Computed values

SrIn2SnO6 (No. 148)
functional: DFT-r2SCAN
remark: doubtful
orientationally averaged effective hole mass (harmonic average): 2.311 m0

Ta2PdAl3 (No. 194), Pd_Al[0] center, relative to the pure elements, supercell of 36 atoms
functional: MACE-MPA-0 (machine-learned potential)
formation enthalpy: -0.52 eV